DFT results

According to PET-OMat-S+D3(BJ) (machine-learned potential), rocksaline MgMoN2 (-0.8% strain applied along the [11-20] axis) has a lattice thermal conductivity at 300 K, averaged over x, y and z of 65.14 W/mK, a lattice thermal conductivity κ⊥ (normal to c) at 300 K of 81.82 W/mK, a lattice contribution to the c-axis thermal conductivity at 300 K of 31.78 W/mK and an isotopically pure lattice thermal conductivity κ_pure at 300 K, averaged over x, y and z of 82.40 W/mK. According to r2SCAN+D3(BJ), ordered AlAs0.25Sb0.75 (P3m1, No. 156) has a formation energy from the elements of -0.3 eV atom⁻¹.